Computed values

## Mg8Ag6Sn, (10-11)-oriented slab, about 13 Å thick (on the ordered crystal's own axes), with Pd for the outermost Ag
PBEsol results
mean density of states in a window of roughly ±0.2 eV centred on EF: 0.404 states/eV per atom